Calculated properties

[r²SCAN+rVV10] Al3SbSe4 (P2_1/m): volume = 27 Å³/atom
[r²SCAN+U] AgVF7 (Imma): volume = 16 Å³/atom